Relaxed structures from a DFT study of one Sc atom on free-standing monolayer GaSe with one Se vacancy in the upper face

They can include metastable forms and reference structures, such as a clean host or a free molecule. Learned potentials proposed many of the starting structures, and made any amorphous part.

A slab (Ga32ScSe31, net moment 1 μB), relaxed in r2SCAN+rVV10:
64
Lattice="15.0029 0 0 -7.5014 12.9929 0 0 0 19" pbc="T T F"
Se -0.002 0.031 6.813
Se -3.678 12.941 6.849
Se 3.674 12.941 6.847
Se -1.895 3.282 6.92
Se 1.891 3.282 6.921
Se 5.635 3.267 6.997
Se 9.363 3.267 6.998
Se -0.002 6.476 7
Se 3.776 6.522 7.04
Se 7.5 6.538 7.027
Se 11.223 6.522 7.039
Se -1.875 9.713 6.982
Se 1.871 9.713 6.982
Se -0.002 12.974 6.967
Se 5.669 9.803 7.102
Se 9.33 9.802 7.102
Ga 1.925 1.052 7.954
Ga 13.073 1.052 7.953
Ga 5.614 1.066 8.093
Ga 9.385 1.065 8.092
Ga -0.002 4.295 8.112
Ga 3.737 4.329 8.125
Ga 11.261 4.329 8.125
Ga -3.725 10.84 8.148
Ga -0.002 10.803 8.131
Ga 3.721 10.84 8.148
Ga 7.499 4.369 8.163
Ga -1.87 7.569 8.164
Ga 1.866 7.569 8.164
Ga 5.644 7.626 8.216
Ga 9.356 7.625 8.216
Ga 7.5 11.012 8.296
Ga 1.877 0.728 10.362
Ga 13.121 0.729 10.361
Ga 5.638 1.069 10.525
Ga 9.361 1.069 10.524
Ga -0.002 4.29 10.552
Ga 3.793 4.308 10.564
Ga 11.206 4.308 10.564
Ga 7.499 4.386 10.596
Ga -1.87 7.546 10.594
Ga 1.867 7.547 10.594
Ga 5.656 7.668 10.645
Ga 9.344 7.668 10.644
Ga -3.728 10.804 10.589
Ga -0.002 10.789 10.565
Ga 3.725 10.805 10.589
Ga 7.502 11.536 10.745
Se 1.823 3.101 11.709
Se 13.175 3.103 11.71
Se 5.639 3.228 11.726
Se 9.36 3.227 11.725
Se -0.001 6.426 11.746
Se 3.75 6.468 11.743
Se 11.249 6.468 11.743
Se -1.861 9.708 11.75
Se 1.858 9.708 11.75
Se -5.669 9.878 11.717
Se 5.667 9.88 11.716
Se -3.699 12.99 11.712
Se -0.002 12.977 11.691
Se 3.695 12.99 11.712
Se 7.5 6.528 11.805
Sc -0.004 1.134 12.187

A slab (Ga32ScSe31, net moment 1 μB), relaxed in r2SCAN+rVV10:
64
Lattice="15.0029 0 0 -7.5014 12.9929 0 0 0 19" pbc="T T F"
Se -1.884 3.415 6.722
Se 3.601 12.916 6.722
Se -7.499 12.99 6.796
Se 5.614 3.247 7.039
Se 9.366 3.254 7.028
Se -3.773 6.539 7.043
Se 0.01 6.507 7.025
Se 7.496 6.506 7.038
Se 1.87 9.73 7.025
Se -1.886 9.75 7.005
Se -0.049 12.991 7.042
Se 3.71 0 7.074
Se 1.875 3.22 7.07
Se 3.761 6.49 7.051
Se 5.651 9.758 7.069
Se 9.355 9.779 7.074
Ga 12.999 1.156 7.619
Ga 9.4 1.043 8.096
Ga -0.039 4.314 8.122
Ga 11.298 4.33 8.096
Ga 3.746 10.869 8.121
Ga 1.766 1.027 8.225
Ga 5.584 1.087 8.208
Ga 3.744 4.322 8.211
Ga 7.485 4.34 8.188
Ga -1.869 7.6 8.175
Ga 1.884 7.574 8.193
Ga 5.63 7.589 8.211
Ga 9.352 7.613 8.208
Ga -3.745 10.823 8.215
Ga -0.015 10.81 8.175
Ga 7.494 10.949 8.227
Ga 13.294 0.986 9.967
Ga 9.44 1.074 10.549
Ga 11.291 4.279 10.549
Ga 5.593 1.077 10.633
Ga 0.007 4.291 10.574
Ga 3.756 4.3 10.643
Ga 7.493 4.335 10.618
Ga -1.853 7.583 10.604
Ga 1.898 7.566 10.62
Ga 5.655 7.589 10.643
Ga 9.365 7.609 10.633
Ga -3.733 10.816 10.647
Ga 0.008 10.805 10.604
Ga 3.789 10.84 10.573
Ga 1.541 0.831 10.697
Ga 7.552 11.244 10.699
Se 7.553 0.001 11.72
Se 11.4 0.011 11.745
Se 13.191 3.115 11.747
Se 1.837 3.169 11.721
Se 9.414 3.226 11.711
Se 0.011 6.459 11.744
Se 11.277 6.45 11.72
Se 1.913 9.754 11.744
Se 5.675 9.816 11.721
Se 5.641 3.238 11.806
Se 3.763 6.489 11.795
Se 7.518 6.488 11.806
Se -1.847 9.728 11.799
Se -5.649 9.79 11.761
Se -3.802 12.989 11.761
Sc 14.1 0.523 12.278

A slab (Ga32ScSe31, net moment 1 μB), relaxed in r2SCAN+rVV10:
64
Lattice="15.0029 0 0 -7.5014 12.9929 0 0 0 19" pbc="T T F"
Se -7.374 12.984 6.656
Se 1.9 3.347 6.79
Se -5.596 9.691 6.836
Se -3.64 12.967 6.753
Se -1.844 3.214 6.94
Se 5.659 3.259 6.913
Se -0.006 6.506 6.917
Se 3.766 6.548 6.936
Se -1.862 9.729 6.911
Se 7.567 0.005 7.001
Se 9.401 3.212 7.001
Se 11.262 6.445 6.967
Se 7.502 6.493 6.954
Se 1.883 9.77 6.994
Se 5.586 9.787 6.951
Se 11.333 0.003 7.103
Ga 1.989 1.124 7.871
Ga 7.568 10.887 7.94
Ga 5.617 1.076 8.048
Ga 3.757 4.347 8.028
Ga -3.758 10.844 7.992
Ga 13.378 1.028 8.07
Ga 0.03 4.326 8.065
Ga 7.513 4.323 8.111
Ga 11.3 4.279 8.133
Ga -1.873 7.575 8.09
Ga 1.856 7.577 8.092
Ga 5.64 7.63 8.074
Ga 9.393 7.579 8.079
Ga -0.023 10.818 8.118
Ga 9.429 1.071 8.194
Ga 3.744 10.826 8.207
Ga 1.688 1.209 10.299
Ga 14.194 0.868 10.36
Ga -3.869 10.871 10.427
Ga 7.386 11.139 10.369
Ga 5.481 1.085 10.478
Ga -0.019 4.304 10.508
Ga 7.501 4.318 10.543
Ga 3.756 4.353 10.458
Ga 1.797 7.532 10.52
Ga -1.924 7.576 10.521
Ga 5.625 7.554 10.51
Ga 9.346 7.601 10.51
Ga -0.123 10.811 10.545
Ga 9.282 1.085 10.623
Ga 11.315 4.215 10.562
Ga 3.544 10.763 10.649
Se 3.515 0.049 11.55
Se 13.216 3.023 11.602
Se 1.911 3.283 11.612
Se 3.737 6.508 11.65
Se 9.215 9.851 11.561
Se 7.339 0.001 11.681
Se 5.595 3.247 11.651
Se 9.374 3.251 11.748
Se -0.066 6.462 11.686
Se 7.487 6.506 11.693
Se 11.225 6.461 11.664
Se 1.692 9.648 11.743
Se -2.033 9.763 11.655
Se 5.467 9.718 11.85
Se 3.429 12.823 11.995
Sc 5.883 12.245 12.344

A slab (Ga32ScSe31, net moment 1 μB), relaxed in r2SCAN+rVV10:
64
Lattice="15.0029 0 0 -7.5014 12.9929 0 0 0 19" pbc="T T F"
Sc 7.684 10.691 6.526
Se -5.142 9.429 6.898
Se 0.046 0.143 7.18
Se 3.796 0.002 7.352
Se 1.895 3.329 7.37
Se 5.653 3.252 7.43
Se 0.021 6.489 7.438
Se -1.782 9.744 7.439
Se 5.472 9.694 7.394
Se 7.55 0.004 7.463
Se 9.419 3.22 7.472
Se 11.313 6.37 7.501
Se 3.764 6.512 7.492
Se 7.499 6.491 7.473
Se 1.89 9.762 7.498
Se 13.167 3.167 7.562
Se 3.792 12.982 7.603
Ga 1.941 1.147 8.507
Ga 9.44 7.582 8.516
Ga -3.752 10.796 8.451
Ga 5.649 1.075 8.578
Ga 0.036 4.34 8.647
Ga 3.765 4.32 8.591
Ga 7.536 4.29 8.614
Ga -1.838 7.568 8.601
Ga 1.859 7.585 8.64
Ga 0.02 10.845 8.646
Ga 9.376 1.092 8.696
Ga 11.292 4.242 8.7
Ga 5.637 7.559 8.657
Ga 13.228 1.002 8.756
Ga 3.689 10.839 8.758
Ga 7.488 10.823 9.086
Ga 1.515 1.175 10.949
Ga -3.944 10.86 10.908
Ga 5.551 1.085 11.013
Ga 3.744 4.317 11.014
Ga 7.533 4.297 11.045
Ga -1.909 7.608 11.024
Ga 9.328 7.701 10.979
Ga 13.887 0.786 11.14
Ga 9.432 1.059 11.128
Ga 11.303 4.232 11.118
Ga -0.01 4.364 11.088
Ga 1.819 7.597 11.072
Ga 5.602 7.632 11.101
Ga -0.074 10.858 11.064
Ga 3.699 10.809 11.21
Ga 7.097 11.199 11.48
Se 3.519 0.044 12.005
Se 7.517 6.51 12.129
Se 11.199 6.523 12.119
Se -2.04 9.812 12.099
Se 7.438 0.018 12.214
Se 11.399 0.017 12.165
Se -1.778 3.129 12.2
Se 5.619 3.246 12.177
Se 1.883 3.277 12.194
Se -0.057 6.539 12.232
Se 3.72 6.483 12.17
Se 9.211 9.876 12.164
Se 9.381 3.234 12.273
Se 1.757 9.745 12.259
Se 5.45 9.65 12.474

A slab (Ga32ScSe31, net moment 1 μB), relaxed in r2SCAN+rVV10:
64
Lattice="15.0029 0 0 -7.5014 12.9929 0 0 0 19" pbc="T T F"
Sc 5.567 11.96 6.455
Se 1.896 3.361 7.527
Se -3.668 12.977 7.522
Se -7.359 12.959 7.559
Se 9.406 3.219 7.73
Se 5.657 3.26 7.67
Se 11.25 6.431 7.747
Se -0.021 6.502 7.686
Se 3.745 6.541 7.67
Se 7.512 6.487 7.697
Se -1.894 9.735 7.682
Se 9.371 9.698 7.661
Se 1.86 9.771 7.734
Se 0.027 12.988 7.706
Se -1.829 3.169 7.792
Se 5.58 9.738 7.793
Se 11.31 0.025 8.04
Ga 5.614 1.075 8.813
Ga 2.183 1.278 8.796
Ga 3.754 4.351 8.789
Ga -3.773 10.856 8.797
Ga 0.057 4.338 8.874
Ga 7.524 4.319 8.865
Ga 11.291 4.271 8.938
Ga 5.631 7.44 8.907
Ga -1.889 7.576 8.867
Ga 1.837 7.577 8.864
Ga 9.394 7.569 8.885
Ga -0.052 10.824 8.886
Ga 9.222 1.157 9.021
Ga 7.594 10.816 8.983
Ga 13.398 1.083 9.111
Ga 3.659 10.745 9.088
Ga 1.655 1.27 11.199
Ga 3.763 4.371 11.225
Ga -3.9 10.899 11.231
Ga 5.508 1.08 11.254
Ga 0.003 4.309 11.321
Ga 7.544 4.316 11.298
Ga -1.938 7.583 11.295
Ga 1.802 7.576 11.299
Ga 5.609 7.613 11.338
Ga 9.332 7.636 11.318
Ga -0.114 10.825 11.322
Ga 14.264 0.678 11.361
Ga 11.345 4.172 11.37
Ga 7.172 11.177 11.435
Ga 9.373 1.009 11.455
Ga 3.629 10.843 11.525
Se 3.541 0.079 12.34
Se -1.727 2.99 12.39
Se 5.619 3.261 12.382
Se -0.067 6.492 12.445
Se 3.721 6.516 12.408
Se 7.483 6.494 12.448
Se 11.224 6.453 12.429
Se -2.039 9.773 12.409
Se 9.199 9.886 12.367
Se 9.383 3.23 12.509
Se 1.951 3.357 12.451
Se 1.712 9.693 12.508
Se 5.535 9.706 12.545
Se -0.15 12.987 12.459
Se 3.72 12.973 12.524

A slab (Ga32ScSe31, net moment 1 μB), relaxed in r2SCAN+rVV10:
64
Lattice="15.0029 0 0 -7.5014 12.9929 0 0 0 19" pbc="T T F"
Sc 5.52 11.794 6.379
Se -1.887 3.351 7.638
Se -5.579 9.76 7.735
Se 3.618 12.974 7.686
Se 7.394 12.985 7.65
Se 7.44 0.002 7.796
Se 5.587 3.216 7.817
Se 9.345 3.268 7.757
Se 3.732 6.424 7.814
Se -3.756 6.541 7.77
Se 0.022 6.492 7.78
Se 7.503 6.482 7.774
Se 1.882 9.728 7.78
Se -1.86 9.766 7.788
Se 3.68 0.009 7.946
Se 1.836 3.168 7.893
Se 5.615 9.674 7.862
Ga 13.016 1.23 8.9
Ga 11.259 4.362 8.889
Ga -1.85 7.593 8.935
Ga 9.376 7.621 8.933
Ga 9.223 1.161 8.967
Ga -0.042 4.333 8.978
Ga 3.716 4.262 9.022
Ga 7.46 4.318 8.951
Ga 5.615 7.388 9.007
Ga 1.874 7.558 8.967
Ga -3.733 10.793 9.036
Ga 0.002 10.826 8.966
Ga 3.685 10.816 8.992
Ga 7.605 10.824 9.043
Ga 5.597 1.083 9.053
Ga 1.829 1.06 9.193
Ga 13.42 1.278 11.338
Ga 11.249 4.373 11.322
Ga 0.833 0.679 11.413
Ga 9.48 1.085 11.398
Ga -0.002 4.328 11.425
Ga 7.452 4.317 11.384
Ga -1.814 7.594 11.367
Ga 1.929 7.591 11.397
Ga 5.67 7.623 11.436
Ga 9.388 7.63 11.365
Ga 0.086 10.832 11.4
Ga 3.885 10.901 11.411
Ga 5.589 1.022 11.486
Ga 3.669 4.198 11.457
Ga -3.661 10.847 11.479
Ga 7.861 11.174 11.517
Se 11.472 0.098 12.443
Se 5.817 9.876 12.44
Se 7.609 0.001 12.54
Se 1.749 3.029 12.479
Se 9.383 3.272 12.483
Se -3.735 6.528 12.47
Se 0.053 6.518 12.538
Se 3.774 6.469 12.535
Se 7.533 6.496 12.526
Se 2.006 9.78 12.521
Se 5.617 3.227 12.59
Se -1.943 3.368 12.568
Se -5.517 9.704 12.621
Se -1.755 9.722 12.557
Se -3.769 12.967 12.551

A slab (Ga32ScSe31, net moment 1 μB), relaxed in r2SCAN+rVV10:
64
Lattice="15.0029 0 0 -7.5014 12.9929 0 0 0 19" pbc="T T F"
Se -0.002 0.195 6.974
Se 3.755 0.045 7.192
Se 7.499 0.039 7.225
Se 11.244 0.044 7.192
Se -1.885 3.336 7.156
Se 1.882 3.335 7.159
Se 5.624 3.287 7.223
Se 9.375 3.288 7.224
Se -3.746 6.541 7.234
Se 3.744 6.542 7.232
Se -0.001 6.558 7.213
Se -1.87 9.778 7.203
Se 1.866 9.778 7.204
Se 7.5 6.524 7.265
Se -5.648 9.822 7.281
Se 5.642 9.823 7.274
Ga 1.851 1.161 8.327
Ga 13.148 1.163 8.324
Ga -0.002 4.379 8.337
Ga 5.613 1.114 8.374
Ga 9.386 1.115 8.374
Ga 7.499 4.341 8.394
Ga 3.736 4.364 8.371
Ga 11.265 4.362 8.371
Ga -1.87 7.628 8.383
Ga 1.869 7.627 8.383
Ga 5.613 7.622 8.393
Ga 9.387 7.618 8.392
Ga -3.726 10.885 8.36
Ga -0.002 10.861 8.371
Ga 3.724 10.884 8.36
Ga 7.496 11.217 8.37
Ga 7.506 9.139 9.815
Ga 1.59 0.941 10.784
Ga 13.406 0.945 10.78
Ga 5.599 1.102 10.805
Ga 9.4 1.103 10.805
Ga -0.002 4.328 10.771
Ga 3.699 4.278 10.804
Ga 7.499 4.321 10.824
Ga 11.301 4.277 10.803
Ga -1.856 7.603 10.818
Ga 1.854 7.602 10.818
Ga -0.002 10.848 10.807
Ga -3.683 10.893 10.788
Ga 3.683 10.891 10.788
Ga 5.523 7.492 10.873
Ga 9.476 7.488 10.874
Sc 7.492 11.571 11.27
Se 3.693 0.041 11.932
Se 11.308 0.042 11.93
Se -1.822 3.156 11.905
Se 1.818 3.155 11.904
Se -5.592 9.8 11.907
Se 5.584 9.798 11.917
Se 7.5 0.023 11.953
Se 5.608 3.262 11.975
Se 9.391 3.263 11.974
Se -3.666 6.443 12.026
Se 3.663 6.444 12.027
Se -0.001 6.49 11.962
Se 7.499 6.503 11.994
Se -1.862 9.767 11.984
Se 1.858 9.767 11.982

A slab (Ga32ScSe31, net moment 1 μB), relaxed in r2SCAN+rVV10:
64
Lattice="15.0029 0 0 -7.5014 12.9929 0 0 0 19" pbc="T T F"
Se -5.488 9.678 6.939
Se 5.484 9.678 6.939
Se 3.777 0.036 7.104
Se 11.222 0.036 7.103
Se -1.851 9.725 7.144
Se 1.846 9.724 7.144
Se 7.5 0.019 7.165
Se 5.618 3.271 7.186
Se 9.381 3.271 7.186
Se -0.002 6.426 7.21
Se -3.721 6.453 7.162
Se 3.716 6.453 7.163
Se 7.499 6.507 7.16
Se 7.5 12.98 7.229
Se 1.866 3.186 7.294
Se 13.133 3.185 7.295
Ga 7.499 10.637 7.847
Ga -3.721 10.869 8.238
Ga 3.716 10.869 8.238
Ga 5.624 1.096 8.322
Ga 9.375 1.096 8.322
Ga 7.499 4.345 8.334
Ga -1.868 7.559 8.324
Ga 1.863 7.559 8.325
Ga 5.599 7.593 8.268
Ga 9.4 7.593 8.267
Ga -0.002 10.837 8.308
Ga -0.002 4.285 8.443
Ga 3.741 4.324 8.376
Ga 11.257 4.324 8.375
Ga 2.008 1.037 8.529
Ga 12.991 1.035 8.529
Sc 7.498 12.63 10.026
Ga 7.499 9.737 10.108
Ga 5.611 7.64 10.717
Ga 9.387 7.641 10.717
Ga -3.729 10.923 10.684
Ga -0.002 10.861 10.735
Ga 3.724 10.923 10.683
Ga 5.625 1.131 10.757
Ga 9.375 1.131 10.757
Ga 3.764 4.369 10.805
Ga 7.499 4.372 10.763
Ga 11.233 4.37 10.805
Ga -1.872 7.597 10.753
Ga 1.868 7.597 10.753
Ga -0.002 4.331 10.876
Ga 1.754 1.013 11.331
Ga 13.246 1.015 11.333
Se -5.7 9.936 11.77
Se 5.695 9.936 11.77
Se 7.5 0.036 11.881
Se 5.646 3.288 11.938
Se 9.353 3.288 11.938
Se -0.002 6.544 11.945
Se -3.768 6.566 11.926
Se 3.763 6.565 11.926
Se 7.499 6.569 11.878
Se -1.895 9.778 11.864
Se 1.891 9.778 11.864
Se -3.608 12.977 12.025
Se 3.605 12.977 12.025
Se -1.927 3.359 12.061
Se 1.922 3.357 12.061

A slab (Ga32ScSe31, net moment 1 μB), relaxed in r2SCAN+rVV10:
64
Lattice="15.0029 0 0 -7.5014 12.9929 0 0 0 19" pbc="T T F"
Se 7.45 0.002 7.042
Se 11.217 0.041 7.023
Se 1.804 3.244 7.048
Se -1.896 3.343 6.97
Se 3.725 6.454 7.042
Se -5.554 9.681 6.968
Se 5.644 9.697 7.027
Se 1.887 9.753 7.018
Se 5.577 3.222 7.067
Se 9.349 3.254 7.059
Se 0.001 6.511 7.057
Se 7.491 6.472 7.059
Se 11.247 6.495 7.083
Se -1.863 9.739 7.056
Se -3.792 12.935 7.05
Se 7.351 12.908 7.233
Ga 3.765 10.838 8.134
Ga 5.56 1.049 8.218
Ga 1.823 1.055 8.216
Ga 9.332 1.071 8.188
Ga 3.687 4.293 8.218
Ga 7.458 4.308 8.219
Ga 11.235 4.327 8.208
Ga -0.032 4.353 8.232
Ga 5.592 7.548 8.189
Ga -1.864 7.587 8.219
Ga 1.887 7.591 8.195
Ga 9.364 7.569 8.208
Ga -3.748 10.79 8.232
Ga 0.015 10.834 8.195
Ga 12.984 1.325 8.285
Ga 7.642 10.585 8.284
Sc 6.236 12.261 9.856
Ga 1.429 0.826 10.603
Ga 9.385 1.07 10.612
Ga 7.449 4.303 10.65
Ga 11.225 4.325 10.645
Ga -1.854 7.592 10.646
Ga 1.911 7.608 10.625
Ga 5.617 7.595 10.613
Ga 9.357 7.562 10.645
Ga 0.042 10.846 10.624
Ga 3.747 10.827 10.595
Ga 5.517 1.046 10.652
Ga 3.662 4.255 10.653
Ga 0.003 4.402 10.685
Ga -3.686 10.795 10.685
Ga 13.534 1.477 10.991
Ga 8.049 10.988 10.992
Se 11.36 0.034 11.676
Se 5.708 9.824 11.673
Se 7.475 0.008 11.778
Se 1.766 3.115 11.77
Se 5.565 3.215 11.805
Se 9.353 3.231 11.79
Se 3.742 6.471 11.779
Se 7.474 6.487 11.79
Se 11.245 6.494 11.766
Se 0.046 6.566 11.812
Se -1.792 9.751 11.812
Se 1.922 9.773 11.789
Se -3.92 12.966 11.769
Se -1.901 3.542 12.031
Se -5.385 9.579 12.032

A slab (Ga32ScSe31, net moment 1 μB), relaxed in r2SCAN+rVV10:
64
Lattice="15.0029 0 0 -7.5014 12.9929 0 0 0 19" pbc="T T F"
Se -1.912 3.34 6.967
Se 1.908 3.34 6.968
Se -5.448 9.655 6.972
Se 5.442 9.654 6.969
Se -3.685 12.937 7.007
Se 3.682 12.937 7.007
Se 5.625 3.225 7.129
Se 9.374 3.225 7.129
Se -0.001 6.474 7.13
Se 3.768 6.488 7.131
Se 11.232 6.488 7.131
Se -0.001 12.951 7.091
Se 7.5 6.507 7.17
Se -1.865 9.725 7.17
Se 1.86 9.725 7.17
Se -0.001 0.232 7.801
Sc 7.497 10.698 8.045
Ga -0.002 4.272 8.227
Ga 5.641 1.032 8.254
Ga 9.358 1.033 8.253
Ga 2.267 1.332 8.313
Ga 12.733 1.332 8.313
Ga 3.739 4.333 8.264
Ga 7.5 4.308 8.279
Ga 11.26 4.333 8.264
Ga -1.878 7.543 8.291
Ga 1.875 7.543 8.29
Ga 5.611 7.586 8.314
Ga 9.389 7.586 8.314
Ga -3.745 10.841 8.295
Ga -0.002 10.812 8.305
Ga 3.741 10.84 8.295
Ga 7.5 12.835 10.41
Ga 2.072 1.039 10.718
Ga 5.638 1.02 10.697
Ga 9.362 1.02 10.697
Ga 12.929 1.039 10.718
Ga -0.002 4.204 10.681
Ga 3.716 4.263 10.702
Ga 7.5 4.292 10.7
Ga 11.284 4.263 10.702
Ga -1.872 7.51 10.714
Ga 1.87 7.51 10.714
Ga 7.5 10.361 10.739
Ga -0.002 10.798 10.726
Ga 9.411 7.55 10.757
Ga 5.589 7.55 10.757
Ga -3.774 10.796 10.757
Ga 3.772 10.796 10.757
Se 5.62 3.2 11.834
Se 9.379 3.2 11.834
Se -0.001 6.394 11.834
Se 1.872 3.184 11.902
Se 13.128 3.184 11.903
Se 3.73 6.421 11.882
Se 11.27 6.421 11.882
Se 7.5 6.461 11.855
Se -1.873 9.683 11.856
Se 1.87 9.683 11.856
Se -0.001 12.957 11.882
Se -5.565 9.663 12.033
Se 5.561 9.663 12.033
Se -3.657 12.932 11.96
Se 3.654 12.932 11.959

A slab (Ga32ScSe31, net moment 1 μB), relaxed in r2SCAN+rVV10:
64
Lattice="15.0029 0 0 -7.5014 12.9929 0 0 0 19" pbc="T T F"
Se 14.688 0.051 6.898
Se 3.587 12.966 7.003
Se -1.948 3.388 7.054
Se -1.644 9.633 7.066
Se 1.817 3.179 7.21
Se 5.602 3.213 7.215
Se 9.322 3.277 7.199
Se 0.055 6.437 7.202
Se 7.504 6.531 7.194
Se -3.765 6.601 7.178
Se 1.959 9.687 7.184
Se 5.647 9.72 7.215
Se -0.005 12.957 7.175
Se 3.773 6.402 7.282
Se -5.541 9.917 7.449
Se -3.727 12.927 7.519
Ga 12.869 1.193 8.17
Ga 1.345 1.107 8.345
Ga 9.359 1.075 8.316
Ga 11.21 4.404 8.299
Ga -1.803 7.522 8.343
Ga 0.126 10.805 8.345
Ga 3.769 10.885 8.303
Ga 5.725 1.082 8.431
Ga 3.71 4.206 8.424
Ga -0.064 4.276 8.373
Ga 7.455 4.354 8.366
Ga 1.906 7.537 8.38
Ga 5.637 7.563 8.396
Ga 9.359 7.623 8.375
Ga -3.31 10.646 8.366
Ga 7.335 11.041 8.359
Sc -5.236 11.957 9.662
Ga 13.165 1.308 10.588
Ga 11.189 4.427 10.732
Ga 3.852 10.923 10.738
Ga 0.565 0.938 10.782
Ga 5.75 1.043 10.836
Ga 9.463 1.091 10.755
Ga -0.027 4.255 10.817
Ga 7.434 4.345 10.806
Ga -1.774 7.505 10.791
Ga 1.941 7.542 10.802
Ga 5.671 7.596 10.824
Ga 9.367 7.621 10.781
Ga 0.174 10.804 10.801
Ga 3.645 4.117 10.86
Ga -3.296 10.631 10.948
Ga 7.458 11.375 10.954
Se -3.687 12.878 11.728
Se -5.535 9.874 11.751
Se 11.401 0.087 11.874
Se 1.705 2.959 11.948
Se 9.35 3.276 11.888
Se 12.989 3.359 11.929
Se 3.778 6.405 11.931
Se -3.746 6.579 11.93
Se 2.052 9.737 11.926
Se 5.743 9.88 11.9
Se 5.609 3.197 12.014
Se 0.078 6.43 11.954
Se 7.526 6.523 11.989
Se 0.139 12.955 11.975
Se -1.552 9.583 12.102

A slab (Ga32ScSe31, net moment 1 μB), relaxed in r2SCAN+rVV10:
64
Lattice="15.0029 0 0 -7.5014 12.9929 0 0 0 19" pbc="T T F"
Se -7.262 12.791 6.843
Se -5.512 9.606 6.901
Se 5.553 9.691 6.959
Se -3.642 12.969 6.974
Se 7.559 0.022 7.132
Se 1.779 3.3 7.093
Se 5.595 3.26 7.12
Se 3.693 6.48 7.1
Se 7.487 6.48 7.114
Se -1.855 9.713 7.125
Se 1.83 9.717 7.087
Se 9.391 3.276 7.21
Se -0.06 6.427 7.201
Se 11.282 6.408 7.206
Se 3.791 12.982 7.203
Se 13.071 3.047 7.728
Ga 1.986 1.07 8.139
Ga 7.579 10.583 8.092
Ga 5.633 1.077 8.246
Ga 5.58 7.586 8.213
Ga 9.382 7.573 8.244
Ga -3.775 10.816 8.169
Ga 3.733 10.758 8.229
Ga 13.493 0.521 8.267
Ga 9.387 1.109 8.345
Ga 3.688 4.324 8.264
Ga 7.455 4.339 8.302
Ga -1.887 7.577 8.345
Ga 1.834 7.569 8.282
Ga 0.002 10.834 8.272
Ga 0.031 4.328 8.486
Ga 11.143 4.364 8.523
Sc 12.453 1.861 10.344
Ga 7.371 10.855 10.519
Ga 1.767 1.245 10.58
Ga 5.565 7.619 10.645
Ga -3.863 10.901 10.609
Ga 14.542 0.253 10.676
Ga 5.525 1.115 10.677
Ga 3.696 4.373 10.7
Ga 7.452 4.369 10.731
Ga 1.84 7.654 10.717
Ga 9.291 7.715 10.676
Ga 3.727 10.849 10.66
Ga -0.037 10.872 10.7
Ga 9.274 1.12 10.786
Ga -1.914 7.664 10.773
Ga 0.012 4.455 10.91
Ga 11.143 4.541 10.976
Se 11.226 0.043 11.793
Se 3.596 0.062 11.771
Se 5.566 3.277 11.85
Se 3.714 6.541 11.84
Se 7.446 6.563 11.823
Se 5.585 9.758 11.807
Se -1.969 9.866 11.826
Se 9.256 9.882 11.788
Se 7.397 0.038 11.877
Se 1.891 3.284 11.942
Se 1.847 9.819 11.864
Se 9.281 3.287 11.992
Se -3.862 6.723 11.968
Se -0.013 6.657 11.971
Se -1.919 3.556 12.157

A slab (Ga32ScSe31, net moment 1 μB), relaxed in r2SCAN+rVV10:
64
Lattice="15.0029 0 0 -7.5014 12.9929 0 0 0 19" pbc="T T F"
Se 1.859 3.333 6.844
Se 5.536 9.701 6.842
Se -7.483 12.969 6.815
Se 9.39 9.707 6.915
Se -3.723 12.984 6.923
Se 7.528 0.006 7.038
Se 5.64 3.243 6.994
Se 9.404 3.223 7.025
Se -0.035 6.51 6.978
Se 3.726 6.499 6.964
Se 7.504 6.472 6.997
Se 11.252 6.455 7.039
Se -1.901 9.75 7
Se 1.839 9.753 6.979
Se 11.314 0.005 7.095
Se 13.147 3.177 7.094
Ga 1.865 1.139 7.951
Ga 7.441 10.786 7.954
Ga 5.61 1.069 8.124
Ga 0.017 4.344 8.143
Ga 3.723 4.324 8.089
Ga 1.846 7.586 8.127
Ga 5.607 7.592 8.088
Ga 9.372 7.586 8.125
Ga -3.792 10.837 8.114
Ga 3.741 10.792 8.141
Ga 9.418 1.071 8.213
Ga 7.525 4.307 8.161
Ga 11.275 4.285 8.213
Ga -1.889 7.585 8.162
Ga -0.02 10.821 8.162
Ga 13.275 0.987 8.288
Ga 1.558 1.256 10.357
Ga 7.193 11 10.362
Ga 3.737 4.343 10.521
Ga 5.599 7.57 10.52
Ga 5.618 1.126 10.563
Ga 9.461 1.061 10.641
Ga 7.54 4.298 10.594
Ga 11.304 4.257 10.641
Ga -0.015 4.36 10.584
Ga -1.907 7.597 10.591
Ga 1.835 7.593 10.562
Ga 9.326 7.556 10.564
Ga -3.795 10.839 10.554
Ga -0.038 10.834 10.591
Ga 3.713 10.813 10.582
Ga 13.729 0.733 10.741
Se 3.59 0.024 11.706
Se 7.471 0.011 11.741
Se -1.787 3.141 11.713
Se 1.889 3.29 11.709
Se 5.606 3.266 11.724
Se -0.031 6.524 11.747
Se 3.729 6.498 11.686
Se 7.467 6.49 11.721
Se 11.219 6.505 11.738
Se 1.831 9.745 11.745
Se 5.59 9.696 11.707
Se -1.94 9.774 11.745
Se 9.273 9.855 11.724
Se 3.884 12.958 11.712
Se 9.396 3.228 11.802
Sc -6.527 12.424 12.186
